Task: estimate the r2SCAN+rVV10 result for a Ho2O2Se(01-11) slab (P-3m1) (remark: 4f levels left out).
Answer: depth of the conduction band minimum below the vacuum level in semilocal DFT 2.64 eV and semilocal ionization energy 5.16 eV

Task: estimate the DFT-r2SCAN result for M-type GdTaO4 (C2/c) (face: (0 1 1)).
Answer: mean specific surface energy of the Wulff polyhedron 1.08 J m-2, largest {hkl} Wulff area fraction 30 %, particle flatness (Wulff model) 1.363, elongation of the Wulff polyhedron 1.16, Wulff crystal sphericity 0.91 and formation energy of a 5-nanometer particle -3.395 eV per atom

Q: What does DFT-r2SCAN give for a ZnZr2(105) slab (I4/mmm)?
A: The work function is 3.78 eV.

Q: What does DFT-r2SCAN give for Cu15La2Zn2 (R-3m)?
A: The r²SCAN adsorption energy of F is -2.035 eV.

Task: estimate the BEEF-vdW result for HgLaMg11 (C2/m).
Answer: ρ 3.21 g/cm^3 and electronic DOS g(EF) 0.39 per eV per atom

Task: estimate the DFT-r2SCAN result for a BIr6Ti2(311) slab (Fm-3m).
Answer: surface energy 2.84 J m-2

Task: estimate the DFT-r2SCAN result for a CaIr2Zr2(101) slab (I4/mmm).
Answer: work function 2.83 eV

Task: estimate the DFT-r2SCAN result for C2Cl9La5 (P-1).
Answer: formation enthalpy -2.30 eV per atom